1. Mg3Rh2Sc3 (P-62m): PBEsol formation enthalpy -0.5 eV atom⁻¹
2. chalcopyrite GeMgSb2: N12 formation enthalpy 0.0 eV atom⁻¹
3. Ti4NiPd (P4/mmm): PBEsol formation enthalpy -0.4 eV atom⁻¹
4. Hf3ZrC4 (Pmmm): HSE06 (remark: doubtful: it includes the strain energy of another functional's geometry) formation enthalpy -1.1 eV atom⁻¹
5. Hf2Mg3Pd3TiZr3 (Cmm2): WC (remark: doubtful: it includes the strain energy of another functional's geometry) formation enthalpy -0.4 eV atom⁻¹
6. Al8NiTi2 (P4/mmm): r2SCAN formation enthalpy -0.4 eV atom⁻¹
7. AuPdPtSn2 (P3m1): r²SCAN+rVV10 formation enthalpy -0.4 eV atom⁻¹
8. AsB4P2Sb (Amm2): SCAN+rVV10 formation enthalpy -0.1 eV atom⁻¹